Calculated properties

We ran HSE06+BSE on MgGa2HfO6 (R3) (uniaxial [11-20] strain of +1.2%) and found that its n_BSE(589 nm) is 2.071. We ran r2SCAN meta-GGA on Fe3TiSi2 (P-3m1) and found that its enthalpy of formation is -0.46 eV/atom. We ran HISS on ScInSb2Te6 (Imm2) (remark: doubtful: it relaxed to a cell whose proportions differ from the given one's by over 8%) and found that its calculated Eg (direct) is 0.417 eV. We ran GFN1-xTB (tight binding) on TiO2(B) (C2/m) and found that its calculated energy band gap is 2.09 eV. Experimentally, TiO2 (C2/m) has a band gap of 3.0 eV (TiO2 (B), n-type).